DFT results

Q: What does B3PW91 give for SiSn in P-6m2, no. 187?
A: The calculated band gap is 1.05 eV.